Crystal, Space group, System, Functional, Surface energy σ [J/m^2]
TaGa4, #229, (110) face, DFT-r2SCAN, 0.66
C49 TiSi2, #63, (021) face, DFT-PBE, 1.55